Simulation summary

F12GaRb4V (space group #164), [0001] axis strained by +3%, remaining dimensions unchanged | PBEsol | ⟨dNN⟩: 2.050 Å | shortest center-to-vertex distance in the Rb coordination polyhedron: 2.699 Å | first-shell Rb bond distance (max.): 2.961 Å